{"compound": "rutile TiO2, clean (110) surface", "system": "ordered monolayer of the thiol C11H24OS (R-SH → RS* + H*, R = 11-hydroxyundecyl, H* on a surface anion)", "method": "r2SCAN+rVV10 on rev-vdW-DF2 geometries", "remark": "this kind of calculation missed its lab check; sensitive to the slab's thickness; at one density or more, not every molecule is bonded to the surface; at one density or more, protons moved, so the layer isn't quite the equation's product", "molecular areal density of lowest energy per molecule (candidates 2.61, 3.49 and 5.23) [molecules/nm²]": 3.49}